First-principles data

We ran optB88-vdW//rev-vdW-DF2 on the reaction RuCp2* → Ru(Cp)* + (Cp)* on Ru(10-15) precovered with 8.9 NH per nm² (A = 1.69 nm²) (remark: the same calculation in rev-vdW-DF2 missed its lab check on clean surfaces' barriers; it binds differently on the clean surface) and found that its energy of the transition state less that on the clean surface, both relative to the gas is 3.73 eV.

We ran RPBE//rev-vdW-DF2 on the reaction Rh(EtCp)(chd)* → Rh(cyclo[C(CHCH3)CHCHCHCH])(chd)* + H* on Rh(111) precovered with 1.3 (EtCp) per nm² (1.57 nm² cell, chd: 1,3-cyclohexadiene) and found that its energy of the transition state less that on the clean surface, both relative to the gas is 0.59 eV.

We ran r2SCAN+rVV10//rev-vdW-DF2 on N₂H₄* → NH₂NH* + H* on Cp-precovered Mo(321) (2.4 Cp/nm²) (A = 1.67 nm²) (remark: the same calculation in rev-vdW-DF2 missed its lab check on clean surfaces' barriers; the layer has a lower arrangement that the search missed; the clean surface's cell may differ in width) and found that its energy of the transition state less that on the clean surface, both relative to the gas is 0.16 eV.